Simulation summary

r²SCAN on HSE06 geometries gives a sulfur–beryllium defect pair (S_N–Be_Al) in 2H-AlN (charge +1, spin 1/2, about Cs symmetry, nucleus: Al with 4 N at 1.87 to 1.90 Å, 1.9 Å from the atom with the most spin, mean of 2 alike) (remark: the isotropic part lacks core polarization) an isotropic ²⁷Al hyperfine coupling a of -26.8 MHz and an axial ²⁷Al hyperfine coupling b (A∥ = a + 2b) of 0.93 MHz.
HSE06 gives a germanium–calcium defect pair (Ge_Al–Ca_Al) in sapphire (Al₂O₃) (charge -1, spin 1/2, about C3 symmetry, nucleus: Al with 6 O at 1.85 to 2.00 Å, 3.54 Å from the atom with the most spin, mean of 3 alike) (remark: this charge is never the stable one; the isotropic part lacks core polarization) an isotropic ²⁷Al hyperfine coupling a of 3.71 MHz and an axial ²⁷Al hyperfine coupling b (A∥ = a + 2b) of 0.71 MHz.